First-principles data

DFT (PBEsol) predicts that Ge3Si (P21/m) (-2% biaxial strain in the (001) plane) has a strain energy Es of 9.937 meV per atom and an average in-plane stress (tensile positive) of -3.721 GPa.
DFT (PBEsol) gives Pb₆SSe₄Te (P3m1) (+2.4% (0001) biaxial strain, out-of-plane dimension fixed) a strain energy Es of 11.40 meV per atom and an average in-plane stress (tensile positive) of 2.554 GPa.
SevenNet-l3i5 (machine-learned potential) predicts that RuRhCo₂Al₄ (I4/mmm) (-1.5% (001) biaxial strain) has a strain energy Es of 4.992 meV per atom and an average in-plane stress (tensile positive) of -4.244 GPa.
N12 gives rock-salt GaN (Fm-3m) (+0.75% biaxial strain in the (110) plane) a strain energy Es of 1.232 meV per atom and an average in-plane stress (tensile positive) of 4.042 GPa.
PET-OMAD-S (machine-learned potential) gives ZrCoSi (Pnma) (-3% biaxial strain in the (100) plane) a strain energy Es of 27.05 meV per atom and an average in-plane stress (tensile positive) of -10.60 GPa.
r2SCAN+D3(BJ) gives Ga₂TeSe (P6₃mc) (+0.8% (0001) biaxial strain) a strain energy Es of 1.060 meV per atom and an average in-plane stress (tensile positive) of 0.844 GPa.
PET-OMat-S (machine-learned potential) gives Pb₃Au₂Zn₂P₄ (P3̄m1) ([112̄0], [0001] shear strain component = +1.2%) a strain energy Es of 0.257 meV per atom and a shear component of the stress tensor of 0.307 GPa.
hybrid DFT (HSE06) gives In₇Te (Fm3̄m) (-1.6% uniaxial deformation along [111]) a strain energy Es of 0.452 meV per atom and a σ (uniaxial, tension positive) of -0.529 GPa.
DFT (r2SCAN) gives YCuSnS₃ (P2₁/m) (-1.5% (001) biaxial strain) a strain energy Es of 2.724 meV per atom and an average in-plane stress (tensile positive) of -1.349 GPa.
r2SCAN+D3(BJ) predicts that HfZrTiSe₆ (Cm) (+1% uniaxial deformation along [100]) has a strain energy Es of 0.801 meV per atom and a σ (uniaxial, tension positive) of 1.148 GPa.
MEAM (force field) gives FeCo₇ (Fm3̄m) (-1% (001) biaxial strain) a strain energy Es of 1.774 meV per atom and an average in-plane stress (tensile positive) of -2.568 GPa.
DFT (r2SCAN) predicts that HgGa₄As₄Se (R3m) (+1.2% uniaxial deformation along [11̄00]) has a strain energy Es of 1.010 meV per atom and a σ (uniaxial, tension positive) of 1.187 GPa.
PET-MAD-S 1.6 (machine-learned potential) gives Sc₂Ti₂Ir₃ (R3̄m) (+1.5% uniaxial deformation along [11̄00]) a strain energy Es of 2.078 meV per atom and a σ (uniaxial, tension positive) of 2.390 GPa.
PET-OMat-S (machine-learned potential) gives MgAgAlSe₃ (Cm) (-2% uniaxial deformation along [010]) a strain energy Es of 1.654 meV per atom and a σ (uniaxial, tension positive) of -1.020 GPa.
PET-MAD-S 1.6 (machine-learned potential) gives ZnTi2O4 (Fd-3m) (+2% biaxial strain in the (111) plane) a strain energy Es of 5.931 meV per atom and an average in-plane stress (tensile positive) of 4.600 GPa.
MACE-MPA-0 (machine-learned potential) predicts that inverse Heusler Mn₂CoGe (F4̄3m) (+1.2% uniaxial deformation along [110]) has a strain energy Es of 1.147 meV per atom and a σ (uniaxial, tension positive) of 2.581 GPa.
MACE-MPA-0 (machine-learned potential) predicts that Y₂Pt₃PdAl₂ (P3m1) (-1% uniaxial deformation along [0001]) has a strain energy Es of 0.835 meV per atom and a σ (uniaxial, tension positive) of -1.401 GPa.
PET-OMat-S (machine-learned potential) gives Fe₂Co₂Pd₄As₃P (Fmm2) ([010], [001] shear strain component = +3.6%) a strain energy Es of 1.088 meV per atom and a shear component of the stress tensor of 0.765 GPa.
PET-MAD-S 1.6 (machine-learned potential) gives Y3PbC (Pm-3m) (+0.8% biaxial strain in the (110) plane) a strain energy Es of 1.628 meV per atom and an average in-plane stress (tensile positive) of 1.373 GPa.
r2SCAN+D3(BJ) predicts that Ga₂Al₄P₅As (P3m1) (-4.5% (0001) biaxial strain) has a strain energy Es of 57.68 meV per atom and an average in-plane stress (tensile positive) of -10.43 GPa.
MACE-MPA-0 (machine-learned potential) predicts that LuCoGa₅ (P4/mmm) (+1.6% uniaxial deformation along [110]) has a strain energy Es of 1.547 meV per atom and a σ (uniaxial, tension positive) of 1.817 GPa.
hybrid DFT (HSE06) predicts that tantalum arsenide (I4₁md) ([110], [001] shear strain component = +1.8%) has a strain energy Es of 1.360 meV per atom and a shear component of the stress tensor of 1.510 GPa.
WC predicts that In₂Al₃PAs₄ (Imm2) (+1% (001) biaxial strain) has a strain energy Es of 1.443 meV per atom and an average in-plane stress (tensile positive) of 0.919 GPa.
Stillinger-Weber (force field) predicts that 4H-zinc sulfide ([0001], [11̄00] shear strain component = +3.6%) has a strain energy Es of 1.710 meV per atom and a shear component of the stress tensor of 0.794 GPa.